According to HSE06 (partly with r2SCAN force constants) + T-matrix and Boltzmann transport, Mo on In's site in bixbyite In2O3 [Ia-3] (C2-symmetric In site, charge +2, 1 unpaired electron, no free-carrier scattering, 1e20 defects/cm³) (remark: the same calculation in r2SCAN missed its lab check on dopants that give free carriers; the defect's scattering is probably a little low; leaves out scattering by the defect's spin or reorientation) has a lattice thermal conductivity at 200 K of 18.3 W/(m K), a lattice thermal conductivity at 400 K of 8.49 W/(m K) and a lattice thermal conductivity at 600 K of 5.85 W/(m K). According to r2SCAN + T-matrix and Boltzmann transport, Ti on C's site in 4H-SiC [P63mc] (4H polytype, hexagonal (h) C site, charge +1, 1 unpaired electron, Ti relaxed off the site, like an interstitial beside a vacancy, no free-carrier scattering, 1e20 defects/cm³, averaged over directions) (remark: this method missed its lab check on dopants that give free carriers; the defect's scattering is probably a little low; leaves out scattering by the defect's spin or reorientation) has a lattice thermal conductivity at 200 K of 273 W/(m K), a lattice thermal conductivity at 400 K of 117 W/(m K) and a lattice thermal conductivity at 600 K of 80.9 W/(m K). At the r2SCAN + T-matrix and Boltzmann transport level, interstitial Mg in rutile SnO2 [P42/mnm] (charge +2, no free-carrier scattering, 1e20 defects/cm³, averaged over directions) (remark: this method missed its lab check on dopants that give free carriers; the defect's scattering is probably a little low) shows a lattice thermal conductivity at 200 K of 46.8 W/(m K), a lattice thermal conductivity at 400 K of 24.7 W/(m K) and a lattice thermal conductivity at 600 K of 17.0 W/(m K).